| formula | symmetry | functional | width of the energy range where the principal components of Re ε differ in sign [eV] | mean imaginary part of the interband dielectric function from 800 to 2500 nm |
|---|---|---|---|---|
| Ga$_{2}$RhCa | Pnma | r²SCAN | 0.00 | 34 |
| ordered Zr$_{0.5}$Ti$_{0.5}$ | Pmc2$_{1}$ | r²SCAN | 0.00 | 56 |